Calculated properties

optB88-vdW//rev-vdW-DF2 run on CHCCHO adsorbed on Co(0001) (remark: the same calculation in rev-vdW-DF2 missed its lab check on binding energies) finished: harmonic free energy of adsorption at 10 Pa (200 °C) = -1.77 eV, harmonic free energy of adsorption at 10 Pa (300 °C) = -1.47 eV, harmonic free energy of adsorption at 10 Pa (400 °C) = -1.17 eV
RPBE//rev-vdW-DF2 run on CH₃CH(CH₃)NCCH₂ on the mixed nickel/silicon-terminated NiSi (111) surface (remark: the same calculation in rev-vdW-DF2 missed its lab check on binding energies) finished: harmonic free energy of adsorption at 10 Pa (200 °C) = 0.26 eV, harmonic free energy of adsorption at 10 Pa (300 °C) = 0.57 eV, harmonic free energy of adsorption at 10 Pa (400 °C) = 0.88 eV
r²SCAN+rVV10//rev-vdW-DF2 run on Ru(tmm)(CO)3 adsorbed on Al-terminated RuAl(100), tmm: trimethylenemethane (remark: the same calculation in rev-vdW-DF2 missed its lab check on binding energies) finished: harmonic free energy of adsorption at 10 Pa (200 °C) = -0.18 eV, harmonic free energy of adsorption at 10 Pa (300 °C) = 0.11 eV, harmonic free energy of adsorption at 10 Pa (400 °C) = 0.39 eV
RPBE//rev-vdW-DF2 run on Si₂H₆(ads) on Mo(321) (remark: the same calculation in rev-vdW-DF2 missed its lab check on binding energies; some starts fell apart, so it may be short-lived) finished: harmonic free energy of adsorption at 10 Pa (200 °C) = -0.70 eV, harmonic free energy of adsorption at 10 Pa (300 °C) = -0.44 eV, harmonic free energy of adsorption at 10 Pa (400 °C) = -0.19 eV
r²SCAN+rVV10//rev-vdW-DF2 run on C(CH₂)CHCHCHCH ring adsorbed on Al/Sc-terminated Al₃Sc(111) (remark: the same calculation in rev-vdW-DF2 missed its lab check on binding energies) finished: harmonic free energy of adsorption at 10 Pa (200 °C) = -1.24 eV, harmonic free energy of adsorption at 10 Pa (300 °C) = -0.96 eV, harmonic free energy of adsorption at 10 Pa (400 °C) = -0.69 eV
r²SCAN+rVV10//rev-vdW-DF2 run on BH₃(ads) on Rh(211) (remark: the same calculation in rev-vdW-DF2 missed its lab check on binding energies; the slab's lower magnetic state isn't used) finished: harmonic free energy of adsorption at 10 Pa (200 °C) = -1.91 eV, harmonic free energy of adsorption at 10 Pa (300 °C) = -1.66 eV, harmonic free energy of adsorption at 10 Pa (400 °C) = -1.42 eV
RPBE//rev-vdW-DF2 run on cyclic C(CHCH₃)CHCHCHCH adsorbed on the Ru(0001) surface (remark: the same calculation in rev-vdW-DF2 missed its lab check on binding energies) finished: harmonic free energy of adsorption at 10 Pa (200 °C) = -0.32 eV, harmonic free energy of adsorption at 10 Pa (300 °C) = -0.02 eV, harmonic free energy of adsorption at 10 Pa (400 °C) = 0.28 eV
rev-vdW-DF2 run on cyclic CH₂CH₂CH₂CHCH adsorbed on the Cu(111) surface (remark: this method missed its lab check on binding energies) finished: harmonic free energy of adsorption at 10 Pa (200 °C) = 0.63 eV, harmonic free energy of adsorption at 10 Pa (300 °C) = 0.88 eV, harmonic free energy of adsorption at 10 Pa (400 °C) = 1.12 eV
rev-vdW-DF2 run on CH₃CHCH₂ on Ni-terminated delta-Ni₂Si(100) (axes b < a < c) (remark: this method missed its lab check on binding energies) finished: harmonic free energy of adsorption at 10 Pa (200 °C) = -0.10 eV, harmonic free energy of adsorption at 10 Pa (300 °C) = 0.15 eV, harmonic free energy of adsorption at 10 Pa (400 °C) = 0.40 eV
r²SCAN+rVV10//rev-vdW-DF2 run on SiH3OC(CH3)(CHC(CH3)(O)) adsorbed on Ir(211) (remark: the same calculation in rev-vdW-DF2 missed its lab check on binding energies; a lower, chelated state may have been missed; some starts fell apart, so it may be short-lived) finished: harmonic free energy of adsorption at 10 Pa (200 °C) = -1.86 eV, harmonic free energy of adsorption at 10 Pa (300 °C) = -1.55 eV, harmonic free energy of adsorption at 10 Pa (400 °C) = -1.25 eV
rev-vdW-DF2 run on AlClI₂ on the Al-terminated (001) surface of θ-phase CuAl₂ (remark: this method missed its lab check on binding energies) finished: harmonic free energy of adsorption at 10 Pa (200 °C) = -0.78 eV, harmonic free energy of adsorption at 10 Pa (300 °C) = -0.51 eV, harmonic free energy of adsorption at 10 Pa (400 °C) = -0.25 eV
optB88-vdW//rev-vdW-DF2 run on PH3 adsorbed on Si-terminated IrSi(011) (axes b < a < c) (remark: the same calculation in rev-vdW-DF2 missed its lab check on binding energies) finished: harmonic free energy of adsorption at 10 Pa (200 °C) = 0.07 eV, harmonic free energy of adsorption at 10 Pa (300 °C) = 0.31 eV, harmonic free energy of adsorption at 10 Pa (400 °C) = 0.55 eV
RPBE//rev-vdW-DF2 run on HF on the mixed aluminum/cobalt-terminated CoAl (110) surface (remark: the same calculation in rev-vdW-DF2 missed its lab check on binding energies) finished: harmonic free energy of adsorption at 10 Pa (200 °C) = 0.82 eV, harmonic free energy of adsorption at 10 Pa (300 °C) = 1.00 eV, harmonic free energy of adsorption at 10 Pa (400 °C) = 1.19 eV
r²SCAN+rVV10//rev-vdW-DF2 run on MoOI* on tetragonal MoSi₂(110) (Mo/Si termination) (remark: the same calculation in rev-vdW-DF2 missed its lab check on binding energies) finished: harmonic free energy of adsorption at 10 Pa (200 °C) = -4.04 eV, harmonic free energy of adsorption at 10 Pa (300 °C) = -3.73 eV, harmonic free energy of adsorption at 10 Pa (400 °C) = -3.43 eV
r²SCAN+rVV10//rev-vdW-DF2 run on SiH3N(CH3)2 adsorbed on Si-terminated ZrSi2(021) (axes c < a < b) (remark: the same calculation in rev-vdW-DF2 missed its lab check on binding energies) finished: harmonic free energy of adsorption at 10 Pa (200 °C) = 0.22 eV, harmonic free energy of adsorption at 10 Pa (300 °C) = 0.52 eV, harmonic free energy of adsorption at 10 Pa (400 °C) = 0.81 eV
optB88-vdW//rev-vdW-DF2 run on HCOOH(ads) on W(110) (remark: the same calculation in rev-vdW-DF2 missed its lab check on binding energies) finished: harmonic free energy of adsorption at 10 Pa (200 °C) = -0.47 eV, harmonic free energy of adsorption at 10 Pa (300 °C) = -0.19 eV, harmonic free energy of adsorption at 10 Pa (400 °C) = 0.08 eV
rev-vdW-DF2 run on WO₂F₂ adsorbate on the silicon-terminated (112) face of tetragonal-phase WSi₂ (remark: this method missed its lab check on binding energies) finished: harmonic free energy of adsorption at 10 Pa (200 °C) = -1.57 eV, harmonic free energy of adsorption at 10 Pa (300 °C) = -1.29 eV, harmonic free energy of adsorption at 10 Pa (400 °C) = -1.00 eV
r²SCAN+rVV10//rev-vdW-DF2 run on CH4 adsorbed on Si-terminated C54-TiSi2(111) (remark: the same calculation in rev-vdW-DF2 missed its lab check on binding energies) finished: harmonic free energy of adsorption at 10 Pa (200 °C) = 0.66 eV, harmonic free energy of adsorption at 10 Pa (300 °C) = 0.81 eV, harmonic free energy of adsorption at 10 Pa (400 °C) = 0.96 eV
rev-vdW-DF2 run on Al(CH₃)Cl₂ on the mixed aluminum/rhodium-terminated RhAl (110) surface (remark: this method missed its lab check on binding energies; some starts fell apart, so it may be short-lived) finished: harmonic free energy of adsorption at 10 Pa (200 °C) = -0.54 eV, harmonic free energy of adsorption at 10 Pa (300 °C) = -0.29 eV, harmonic free energy of adsorption at 10 Pa (400 °C) = -0.03 eV
rev-vdW-DF2 run on CO2 adsorbed on Al/Ir-terminated IrAl(110) (remark: this method missed its lab check on binding energies) finished: harmonic free energy of adsorption at 10 Pa (200 °C) = 0.71 eV, harmonic free energy of adsorption at 10 Pa (300 °C) = 0.97 eV, harmonic free energy of adsorption at 10 Pa (400 °C) = 1.22 eV
r²SCAN+rVV10//rev-vdW-DF2 run on cyclic CH₂CH₂CH₂CH₂CHCH adsorbed on Si-terminated Mo₅Si₃(110) (remark: the same calculation in rev-vdW-DF2 missed its lab check on binding energies) finished: harmonic free energy of adsorption at 10 Pa (200 °C) = -0.23 eV, harmonic free energy of adsorption at 10 Pa (300 °C) = 0.05 eV, harmonic free energy of adsorption at 10 Pa (400 °C) = 0.33 eV
optB88-vdW//rev-vdW-DF2 run on tmeda adsorbed on Si-terminated CoSi2(111), tmeda: tetramethylethylenediamine (remark: the same calculation in rev-vdW-DF2 missed its lab check on binding energies) finished: harmonic free energy of adsorption at 10 Pa (200 °C) = -0.14 eV, harmonic free energy of adsorption at 10 Pa (300 °C) = 0.16 eV, harmonic free energy of adsorption at 10 Pa (400 °C) = 0.46 eV
r²SCAN+rVV10//rev-vdW-DF2 run on Rh(acac)3 adsorbed on Si-terminated MnP-type RhSi(011) (axes b < a < c), acac: acetylacetonate (remark: the same calculation in rev-vdW-DF2 missed its lab check on binding energies) finished: harmonic free energy of adsorption at 10 Pa (200 °C) = -0.44 eV, harmonic free energy of adsorption at 10 Pa (300 °C) = -0.08 eV, harmonic free energy of adsorption at 10 Pa (400 °C) = 0.27 eV
optB88-vdW//rev-vdW-DF2 run on Zn* on Ni(111) (remark: the same calculation in rev-vdW-DF2 missed its lab check on binding energies) finished: harmonic free energy of adsorption at 10 Pa (200 °C) = -0.53 eV, harmonic free energy of adsorption at 10 Pa (300 °C) = -0.33 eV, harmonic free energy of adsorption at 10 Pa (400 °C) = -0.14 eV